Computed values

Crystal	Space group	System	Theory	Remark	Result
(V_O + 2H) defect near the interface of Al2O3 with the Ge(001) substrate	-	0.4 Å into the amorphous Al2O3 from interface 1, the upper (001) face of Ge against Al2O3	DFT-HSE06	one site in one model; this method missed its lab check	isotropic Ge-73 hyperfine coupling of the atom with the most spin (charge state +1) -192.1 MHz
GaAl7N8	Cm	Ag on Ga's site, an ordered alloy	r²SCAN with HSE06 band edges + a polaron self-interaction correction	-	zero phonon line (electron capture at charge -1) 2.32 eV; relaxation energy (electron capture at charge -1) 0.62 eV; mean phonon energy (electron capture at charge -1) 77 meV; lower bound on the Huang Rhys factor (electron capture at charge -1) 8.0; classical barrier to nonradiative capture (electron capture at charge -1) 1.17 eV; emission width at 300 K (electron capture at charge -1) 0.54 eV
the reaction CH3CH2OH* → CH3CH2O* + H* on Mo(110) precovered with 2.3 acac per nm²	-	1.75 nm² cell, acac: acetylacetonate	rev-vdW-DF2	not checked against measurements; the layer has a lower arrangement that the search missed	reaction energy (each species adsorbed separately) -1.38 eV
rearranged amorphous Al2O3 with OH, then modified by adding 0.9 HF per nm²	-	recoil ejection of F from the surface, kick along the outward normal to the F atom, which has 1 F-Al bond to the surface and lies 0.72 Å below the highest atom, 1.11 nm² cell at 0 K, one trajectory after a recoil of 8.697 eV	r²SCAN molecular dynamics	a learned potential made the glass	kinetic energy of the F along the normal (at 5.89 fs) 7.34 eV; kinetic energy of the F along the normal (at 12.51 fs) 5.48 eV; kinetic energy of the F along the normal (at 18.81 fs) 4.20 eV; kinetic energy of the F along the normal (at 27.42 fs) 3.04 eV; kinetic energy of the F along the normal (at 37.92 fs) 2.26 eV; kinetic energy of the F along the normal (at 48.42 fs) 1.85 eV